According to r²SCAN+rVV10, a surface Ni atom (bonded to 6 Al and 3 Ni, and to C of the adsorbate; level with the adsorbate-free surface's top heavy atom) beside intact adsorbed acetone on bare NiAl(110) (coverage 1.08 per nm²) has a shortest Ni-Al bond distance of 2.33 Å, a maximum Ni–Al bond length of 2.76 Å, a shortest Ni–Ni bond of 2.76 Å, a longest Ni-Ni bond distance of 2.92 Å and a r(Ni_surf–C_ads) of 1.96 Å.